| compound | space group | system | method | surface energy [J m-2] |
|---|---|---|---|---|
| TaNbN$_2$ | Pmc2$_1$ | (010) surface plane, slab thickness = 11.5 Å | PET-OMAD-S (machine-learned potential) | 1.1 |
| In2AlAs3 | Imm2 | (100) surface, 6.3 Å film | GGA-PBEsol | 0.7 |